HSE06 on r2SCAN geometries predicts that a Ga atom (bonded to 4 O; 3.37 Å from the defect) at an O vacancy holding one H (charge +1; as H on metal; the missing O was bonded to 3 Ga; nearest metals Ga at 1.7 Å, Ga at 2.1 Å, Ga at 2.2 Å, Ga at 3.4 Å and Ga at 3.6 Å) in a-In-Ga-O (cation ratio In:Ga = 1:5) (remark: such values missed their lab check; a learned potential made the glass; the structure isn't a minimum in HSE06) has a C_Q(⁷¹Ga) of -16.8 MHz.
LAK on r2SCAN geometries gives a Ga atom (bonded to 4 O; 3.60 Å from the defect) at an O vacancy holding two H (charge 0; as two H on metals; the missing O was bonded to 3 Ga; nearest metals Ga at 1.8 Å, Ga at 2.1 Å, Ga at 2.2 Å, Zn at 3.4 Å and Ga at 3.5 Å) in a-Ga-Zn-O (cation ratio Ga:Zn = 2:1) (remark: such values missed their lab check; a learned potential made the glass) a C_Q(⁷¹Ga) of 20.7 MHz.
HSE06 on r2SCAN geometries predicts that a Ga atom (bonded to 4 O; 3.98 Å from the defect) at an O vacancy (charge 0; the missing O was bonded to 3 Ga; nearest metals Ga at 1.6 Å, Ga at 1.8 Å, Ga at 2.1 Å, Ga at 3.1 Å and Ga at 3.3 Å) in amorphous Ga2O3 (a-Ga2O3) (remark: such values missed their lab check; a learned potential made the glass) has a C_Q(⁷¹Ga) of -17.7 MHz.